Computed values

Formula	Space group	Case	Theory	Remark	Result
Y3NbFe8	Cm	neutral niobium-on-iron antisite defect (site 1 of 4), 36-atom cell	r2SCAN+rVV10	-	electronic DOS in a window of about ±0.4 eV centered on the Fermi energy 0.642 states/eV per atom; spin polarisation in the vicinity of the Fermi level -21.88 %; M_tot per cell 40.65 μ_B; highest spin moment of any atom 2.590 μ_B
ordered SrAg2Sb0.5As1.5	C222	-	r2SCAN+SOC	-	electronic DOS in a window of about ±0.4 eV centered on the Fermi energy 0.236 states/eV per atom
Nb3Se4	P63/m	-	r2SCAN meta-GGA	-	electronic DOS in a window of about ±0.4 eV centered on the Fermi energy 0.409 states/eV per atom
Sr2Pd4Sn3As	P-4m2	palladium-site silver (site 3 of 3), 1 in 16	r2SCAN+rVV10	-	electronic DOS in a window of about ±0.4 eV centered on the Fermi energy 0.449 states/eV per atom
CsCl-type CoSi	-	cobalt-site tin, 1 in 16	DFT (PBEsol)	doubtful: the cells may differ in a second way, such as a distortion that only some of them made, so their differences needn't come from the stated change	electronic DOS in a window of about ±0.4 eV centered on the Fermi energy 0.413 states/eV per atom; M_tot per cell 0.000 μ_B; highest spin moment of any atom 0.000 μ_B
A7 Sb	-	substitutional gold, 1.85% Au	TM	-	electronic DOS in a window of about ±0.4 eV centered on the Fermi energy 0.264 states/eV per atom
Ni2AgAl3	P4/mmm	-	HSE06 hybrid DFT	-	electronic DOS in a window of about ±0.4 eV centered on the Fermi energy 0.236 states/eV per atom; VRH shear modulus G 57.58 GPa; Young's modulus (Voigt–Reuss–Hill average) 151.0 GPa; single-crystal elastic constant C11 208.5 GPa; single-crystal elastic constant C12 103.7 GPa; single-crystal elastic constant C13 113.3 GPa
Ni2CuAl3	P4/mmm	Au substituting for Cu, 1 in 4	DFT (PBEsol)	-	electronic DOS in a window of about ±0.4 eV centered on the Fermi energy 0.304 states/eV per atom
Zr8C5N3	R-3m	carbon-site phosphorus (site 1 of 3), 20% P	DFT (PBEsol)	-	electronic DOS in a window of about ±0.4 eV centered on the Fermi energy 0.272 states/eV per atom
Hf3Ti2Ge3	P63/mcm	Ga substituting for Ge, 1 in 12	r2SCAN meta-GGA	-	electronic DOS in a window of about ±0.4 eV centered on the Fermi energy 0.515 states/eV per atom
Y5Ga2Ge2	Cm	-	HSE06 hybrid DFT	-	electronic DOS in a window of about ±0.4 eV centered on the Fermi energy 0.543 states/eV per atom; ΔE_mix vs. C2/m Y5Ga4 and C2/m Y5Ge4 -22.18 meV per atom
Mg9Si5	P63/m	Mo substituting for Mg (11-fold site), 1 in 18	HSE06 hybrid DFT	-	electronic DOS in a window of about ±0.4 eV centered on the Fermi energy 0.181 states/eV per atom
Sc5Si3	P6_3/mcm	scandium-site bismuth (8-fold site), 5% Bi	HSE12s	-	electronic DOS in a window of about ±0.4 eV centered on the Fermi energy 0.469 states/eV per atom
D019 WIr3	-	iridium-site nickel, 1 in 18	DFT (PBEsol)	-	electronic DOS in a window of about ±0.4 eV centered on the Fermi energy 0.590 states/eV per atom
HfTa3C2	P-3m1	hafnium-site titanium, 1 in 6	r2SCAN meta-GGA	-	electronic DOS in a window of about ±0.4 eV centered on the Fermi energy 0.478 states/eV per atom
ordered Hf0.5Ti0.5Ni2	F-43m	neutral hafnium-on-titanium antisite defect, 24-atom cell	HSE06 hybrid DFT	-	electronic DOS in a window of about ±0.4 eV centered on the Fermi energy 0.551 states/eV per atom